First-principles data

## ilmenite-type MgSnO3 (space group R-3)
DFT-PBEsol results
remark: doubtful: it includes the strain energy of another functional's geometry
energy of formation: -2.17 eV per atom

## CuZnAl4 (space group I422), (100) surface, 9.3 Å film
DFT-PBE results
work function: 4.14 eV

## AlGa2SbAs2(11-20) (space group P3m1), 4.1 Å slab
DFT-PBEsol results
mean distance to the nearest neighbour: 2.437 Å
distance between the film's outermost nuclei: 2.938 Å
shortest distance between two atoms: 2.399 Å

## MoNb3S3Se2Te3 (space group Pm)
PBE+D3(BJ) results
volume: 21.3 Å³ per atom